Calculated properties

compound & symmetry & theory & formation energy from the elements [eV/atom] \\
\hline
Ti2NbB6 & P6/mmm, #191 & DFT (r2SCAN) & -1.01 \\
Ba2TaO3N & Immm, #71 & hybrid DFT (HSE06) & -2.52 \\
Rb2HgPdF6 & I4/m, #87 & DFT (r2SCAN) & -2.14 \\
LuHf3N5 & Cm & r2SCAN+rVV10 & -1.94 \\
Cs5SeI3 & P6_3cm, #185 & r2SCAN+rVV10 & -1.56 \\
CaBi2HgO4 & P4/mmm & r2SCAN+rVV10 & -1.63 \\
CaEuBeO3 & C2/m & DFT (r2SCAN) & -2.96 \\
ThNi4P2 & P4_2/mnm, #136 & DFT (r2SCAN) & -0.78 \\